First-principles data

PBE+D3(BJ) gives CuBr-IV (P4/nmm) a calculated smallest valence-to-conduction band gap at the same k-point of 0.906 eV. Measurements on CuBr (zinc blende, F-43m) find a band gap of 3.07 eV (0 K, direct). DFT-LDA gives Ge3 Si1 (No. 166) (+1.5% [11-20]/[1-100] shear strain) (remark: doubtful: the gap is so narrow that the bands may be crossed or inverted) a calculated smallest valence-to-conduction band gap at the same k-point of 0.106 eV. optB88-vdW gives Ge5 N8 Sn1 (No. 82) a calculated smallest valence-to-conduction band gap at the same k-point of 1.193 eV. PBE0@PBE gives Cs2Zn2Cl3Br3 (P-6m2) (+2.4% biaxial strain in the (10-10) plane, other dimensions held) a calculated smallest valence-to-conduction band gap at the same k-point of 5.388 eV. GW (G₀W₀@PBE) predicts that C2 Si1 Ti1 (No. 186) has a calculated smallest valence-to-conduction band gap at the same k-point of 1.734 eV. HSE06@PBE gives CaCdS2O8 (Amm2) (-1.2% uniaxial strain along [100]) a calculated smallest valence-to-conduction band gap at the same k-point of 6.141 eV. HSE06@PBE predicts that Ge1 Si7 (No. 215) (under biaxial strain of -2.4% in the (001) plane) has a calculated smallest valence-to-conduction band gap at the same k-point of 0.741 eV. HSE06 hybrid DFT gives a sheet of S1 Sb2 Te2 (biaxial strain ε_∥ = -0.75%) a calculated smallest valence-to-conduction band gap at the same k-point of 1.195 eV. DFT (PBE) predicts that hexagonal Ge2Sb2Te5 (P-3m1) has a calculated smallest valence-to-conduction band gap at the same k-point of 0.275 eV. In experiments on Ge2Sb2Te5 (P-3m1), the optical gap is 0.5 eV (hexagonal). GFN1-xTB (tight binding) predicts that SiC (silicon carbide) (No. 58) has a calculated smallest valence-to-conduction band gap at the same k-point of 1.913 eV. When SiC (3C, F-43m) is measured, the smallest direct gap is 6.0 eV (298 K). B3LYP gives InGa2ScN4 (P-42m) (+2% uniaxial strain along [100]) a calculated smallest valence-to-conduction band gap at the same k-point of 3.410 eV. HSE06@PBE gives B4 N3 P1 (No. 187) a calculated smallest valence-to-conduction band gap at the same k-point of 0.382 eV. DFT (PBEsol) gives Ge1 O8 Si1 Zn4 (No. 82) a calculated smallest valence-to-conduction band gap at the same k-point of 2.434 eV. HSE06@PBE gives K6 S4 Zn1 (No. 186) (uniaxial strain ε = +0.75% along [11-20]) a calculated smallest valence-to-conduction band gap at the same k-point of 3.030 eV. DFT-LDA predicts that Cd3 S4 Zn1 (No. 156) has a calculated smallest valence-to-conduction band gap at the same k-point of 1.108 eV. revPBE gives B3 magnesium oxide a calculated smallest valence-to-conduction band gap at the same k-point of 3.462 eV. In experiments on MgO (magnesia, Fm-3m), the band gap is 7.8 eV. PBE0 gives MgAgAs-type LuNiSb (under biaxial strain of +1.2% in the (111) plane) a calculated smallest valence-to-conduction band gap at the same k-point of 1.960 eV. HSE06@PBE gives AgBiSe2 (P3m1) a calculated smallest valence-to-conduction band gap at the same k-point of 1.841 eV. optB88-vdW gives rutile tin dioxide (No. 136) a calculated smallest valence-to-conduction band gap at the same k-point of 0.486 eV. Experimentally, SnO2 (P42/mnm) has a band gap of 3.5 eV (n-type electrode). r2SCAN meta-GGA gives a sheet of Ni1 O4 Pt1 (biaxial strain ε_∥ = +2%) a calculated smallest valence-to-conduction band gap at the same k-point of 0.705 eV. HSE06 hybrid DFT gives LiNbCl6 (lithium hexachloroniobate) (No. 148) a calculated smallest valence-to-conduction band gap at the same k-point of 3.212 eV. r2SCAN meta-GGA gives zinc-blende ZnSe (No. 216) a calculated smallest valence-to-conduction band gap at the same k-point of 1.911 eV. Experimentally, ZnSe (F-43m) has a band gap of 2.7 eV (p-type). DFT (PBEsol) predicts that B2Nb2SO7 (Cm) (-3% biaxial strain in the (010) plane) has a calculated smallest valence-to-conduction band gap at the same k-point of 1.198 eV. HSE06@PBE gives Br3 K1 Sr1 (No. 127) a calculated smallest valence-to-conduction band gap at the same k-point of 5.047 eV.